Calculated properties

HfSSe/Mo0.5W0.5Te2 van der Waals heterostructure / r2SCAN+rVV10 (remark: unreliable, as it has next to no gap) / binding energy between the layers: 15.7 meV Å⁻² / interfacial distance: 3.67 Å / dipole-induced potential step at the interface: 0.145 eV
CuInSe2 (110) with a perovskite CaSnO3 (001) overlayer / r2SCAN+rVV10 / ideal work of separation (W_sep): 1.19 J/m2 / shortest film–substrate distance: 2.11 Å / interfacial dipole shift: -0.779 eV
Ag2SiS3 (001) with a TaON (11-1) overlayer / r2SCAN+rVV10 / ideal work of separation (W_sep): 0.506 J/m2 / shortest film–substrate distance: 2.27 Å / interfacial dipole shift: -0.0807 eV
BiOCl monolayer in contact with In (101) / r2SCAN+rVV10 with HSE06 band edges (remark: this method failed a lab check: a barrier's change between two contacts, against spectra) / EF − Ev at the interface: 3.85 eV
Fm-3m PrN(100) on Fm-3m GeTe(100) / r2SCAN+rVV10 / ideal work of separation (W_sep): 0.918 J/m2 / shortest film–substrate distance: 1.86 Å / interfacial dipole shift: -1.43 eV
P-3m1 Ag2F(10-10) on R-3c InF3(01-12) / r2SCAN+rVV10 (remark: this method failed a lab check: work of separation) / ideal work of separation (W_sep): 0.931 J/m2
NH4NaLi2Lu3Be2F17 (space group R3, #146) / an optimally tuned hybrid with spin-orbit coupling / theoretical bandgap: 12.04 eV
Fm-3m PbS(100) on Fm-3m RbH(100), fit 2 / r2SCAN+rVV10 with HSE06 band edges / valence band lineup (film measured from the substrate): 0.738 eV / conduction band lineup (film measured from the substrate): -2.72 eV